First-principles data

[DFT (PBEsol)] Cs3NaS (Pm-3m) (remark: doubtful): εs = 19.5
[r2SCAN+D3(BJ)-ATM] Zn2Sc3InO8 (#166), constrained to the Zn2Al3InO8 lattice: εs = 10.9
[DFT (PBEsol)] Rb2CuAuO4 (#38) (remark: doubtful): εs = 6.6
[DFT (PBEsol)] Mg2Si3GeO10 (#2): εs = 8.9
[DFT (PBEsol)] InSbO3 (#160), at 1.5 gigapascals: εs = 10.3
[r2SCAN+D3(BJ)] cadmium metatitanate (#161), constrained to the MgTiO3 lattice: εs = 39.3 [experiment: unstrained CdTiO3 (phase not stated): static permittivity = 200 (293 K)]
[r2SCAN meta-GGA] CsLi2Sb (#59) (remark: doubtful): εs = 10.6
[r2SCAN+D3(BJ)-ATM] brookite (titanium(IV) oxide), +1.6% strain applied along the [001] axis: εs = 60.5 [experiment: unstrained TiO2 (brookite, Pbca): static permittivity = 80 (natural mineral sample)]